Calculated properties

hydroxylated m-HfO2(-111) (2.3 terminal OH nm⁻², 2.3 bridging OH nm⁻²), reaction O-H* + ZnCl2 → O-ZnCl* + HCl (first ligand exchange), calculated in a cell of 1.31 square nanometers; transition-state theory on HSE06-D3(BJ)//r2SCAN+rVV10 (remark: r2SCAN+rVV10 missed its lab check on barriers; the products lie above the transition state); base-10 logarithm of the forward reaction rate constant (s⁻¹) from the adsorbed complex at 100 °C: -17.5; base-10 logarithm of the forward reaction rate constant (s⁻¹) from the adsorbed complex at 200 °C: -10.9; base-10 logarithm of the forward reaction rate constant (s⁻¹) from the adsorbed complex at 300 °C: -6.6; base-10 logarithm of the forward reaction rate constant (s⁻¹) from the adsorbed complex at 400 °C: -3.6
reactant complex of the gas-phase protolysis Ta(N(CH3)2)5 + CH3CH(CH3)OH → Ta(CH3CH(CH3)O)(N(CH3)2)4 + HN(CH3)2, singlet state; r2SCAN-D4//ωB97X-D3(BJ) (remark: not checked against measurements); relative enthalpy ΔH at 298 K (isolated reactants taken as zero): -32.9 kJ/mol
unsupported (010) nanosheet comprising 6 cationic layers of orthorhombic Pca21-HfO2, polar axis c, 2×1 cell, bare, doped with 1 Al for Hf and 1 interstitial H per 53 Å² cell, dopants in the second cation layer at the face with the higher vacuum level before doping; r2SCAN+rVV10 (remark: this method missed its lab check); Al segregation energy with respect to the middle of the slab (negative values favor segregation): -0.871 eV per Al
amorphous In-Ga oxide (In:Ga = 2:1), O atom (bonded to 3 In and 1 Ga; to 2 In and 1 Ga without the defect; 2.74 Å from the defect) at an O vacancy with one H 2.6 Å away (charge -1; as H on metal; the missing O was bonded to 2 In and 1 Ga; the metals nearest to the vacant site are In at 1.4 Å, In at 1.9 Å, Ga at 2.2 Å, In at 3.4 Å and In at 3.4 Å); LAK on r2SCAN geometries (remark: such values missed their lab check; a learned potential made the glass; metals trap two of the electrons, and in HSE06 such forms are almost never as stable as charge +1; the sign means little, as η is near 1); C_Q(¹⁷O): 2.47 MHz
AlN(0001) with 0.75 ML OH and 0.25 ML H2O on top Al sites, recoil ejection of Al(OH) from the surface, 1.00 nm² cell, 0 K, one simulation of a 12.62 eV kick along the outward normal to the whole Al(OH) unit, which is anchored by 3 Al-N bonds and whose Al sits 2.28 Å below the top atom; r2SCAN molecular dynamics (remark: may be off, as the trajectory didn't conserve energy well); magnetic moment enclosed by the atom-centred spheres of the Al(OH) at a simulation time of 7.32 fs: 0.00 μ_B; magnetic moment enclosed by the atom-centred spheres of the Al(OH) at a simulation time of 15.16 fs: 0.00 μ_B; magnetic moment enclosed by the atom-centred spheres of the Al(OH) at a simulation time of 24.03 fs: 0.00 μ_B; magnetic moment enclosed by the atom-centred spheres of the Al(OH) at a simulation time of 37.53 fs: 0.00 μ_B; magnetic moment enclosed by the atom-centred spheres of the Al(OH) at a simulation time of 58.53 fs: 0.32 μ_B; magnetic moment enclosed by the atom-centred spheres of the Al(OH) at a simulation time of 87.03 fs: 0.11 μ_B
elementary step N2O* → N2* + O* on the Ir(111) surface precovered by 2.5 Me-amd nm⁻², 1.61 nm² cell, Me-amd: N,N'-dimethylacetamidinate; RPBE//rev-vdW-DF2 (remark: the clean surface's cell may differ in width); difference in gas-referenced transition-state energy between the covered and clean surfaces (covered − clean): -0.29 eV
Mg3CdTe4 (P-43m), interstitial Pt, an ordered alloy; HSE06 (remark: a lower state may be missing; this method missed its lab check on levels); zero-phonon energy for electron capture at a centre of charge +1: 2.11 eV; lattice relaxation energy for electron capture by the +1 charge state: 0.40 eV; average phonon energy for electron capture in charge state +1: 21 meV; S (Huang–Rhys, lower bound) for e⁻ capture at q = +1: 19.1; classical barrier for electron capture by multiphonon emission at a center of charge +1: 1.82 eV; free-to-bound emission peak (radiative electron capture, initial q = +1): 1.71 eV
β-Si3N4(0001) with 6.0 NH2 and 6.0 NH per nm², band of the symmetric Si-N stretch of NH bonded to two Si (mixed with the antisymmetric Si-O stretch of O bonded to C and Si; the lower in wavenumber of 2 such; one mode per cell) at the reacting site after the step N-H* + Si(nPr)(OMe)3 → N-Si(nPr)(OMe)2* + MeOH, 1.5 nm² cell; GGA-PBEsol (remark: the product may have lower forms); mean length of the bonds involved in the stretch: 1.731 angstrom
the reactant complex of the gas-phase protolysis VOCl3 + (CH3)2NNH2 → VO(CH3N(CH3)NH)Cl2 + HCl, singlet; r2SCAN-D4//ωB97X-D3(BJ) (remark: not checked against measurements); relative enthalpy ΔH at 298 K (isolated reactants taken as zero): -67.8 kJ/mol
amorphous In-Ga-Zn-O (In:Ga:Zn = 2:1:3), O atom (bonded to 1 In, 1 Ga and 2 Zn at 1.84 to 2.54 Å), undefected host, quenched structure no. 3; HSE06 on r2SCAN geometries (remark: such values missed their lab check; a learned potential made the glass); C_Q(¹⁷O): 3.04 MHz
Si(100)-(2×1) surface with all dimers doubly occupied by F (one per dimer atom), one impact of a neutral 25 eV Cl atom, perpendicular incidence, path 1.31 Å from one Si lying 2.5 Å below the top and 0.63 Å from a second Si lying 3.9 Å below the top, slab temperature 0 K; r2SCAN+rVV10 on r2SCAN geometries (remark: not checked against measurements; not converged with the k-mesh; one trajectory, not a mean); ΔE_lasting = E(relaxed slab with Cl) + E(whatever left it, at rest) − E(untouched slab) − E(free Cl): 2.90 eV
a free-standing (100) film of 6 cation layers cut from rutile (P42/mnm) SnO2, 2×1 cell, with 3 HF taken up on each face per 30 Å² cell; r2SCAN+rVV10 (remark: not checked against measurements; some molecules are loosely bound and turn easily; sensitive to the arrangement of H; the k-mesh can miss a band edge); electron affinity (EA) based on the bulk conduction band edge, averaged over the top and bottom surfaces: 7.00 eV